Computed values

r2SCAN+rVV10 gives trigonal PdCu2Bi in P3, #143 a net magnetization of 0.00 μB/atom. r2SCAN meta-GGA gives tetragonal CdAu2GeTe4 in I-42m, #121 a net magnetization of 0.00 μB/atom.